First-principles data

r²SCAN+rVV10 run on rhombohedral GaBiC (R-3m, rhombohedral) finished: DOS near E_F (about ±0.2 eV) = 0.476 states/eV per atom
DFT-PBEsol run on orthorhombic Sr2Co3O5 (Cmmm, orthorhombic) finished: DOS near E_F (about ±0.2 eV) = 0.742 states/eV per atom, spin polarization P close to the Fermi level = -68.97 %, highest spin moment of any atom = 1.332 μB
WC run on CsCl-type TiCo finished: DOS near E_F (about ±0.2 eV) = 1.095 states/eV per atom, Fermi-surface average of v_F = 3.072 10⁵ m/s, spin polarization P close to the Fermi level = 18.64 %, highest spin moment of any atom = 0.792 μB
MGGAC run on VCo2PdN (P4/mmm) finished: DOS near E_F (about ±0.2 eV) = 0.589 states/eV per atom, spin polarization P close to the Fermi level = 4.52 %, highest spin moment of any atom = 1.812 μB